DFT results

Crystal & System & Functional & Remark & Decadic logarithm of the rate coefficient in s⁻¹ for reaction out of the adsorbed state at 250 °C \\
\hline
a-SiO2 with a surface OH coverage of 4.1 per nm² & reaction O-H* + Ir(MeCp)(chd) → O-Ir(MeCp)(chd·H)* (Ir(MeCp)(chd) = (1,3-cyclohexadiene)(methylcyclopentadienyl)iridium) at a full inhibitor layer of (dimethylamino)trimethylsilane (bound by SiMe3(NMe2) + H* → SiC3H9* + C2H7N; 2.8 per nm²), less one molecule per cell,, A = 1.45 nm², P = 10 Pa & transition-state theory on rev-vdW-DF2//r2SCAN+rVV10 & not checked against measurements; one patch of a glass that a learned potential made; the slab has a lower form; with estimated vibrations & -7.8 \\